First-principles data

PET-OMat-S (machine-learned potential) gives fluorite silica an energy relative to the rutile phase of 1071 meV/atom.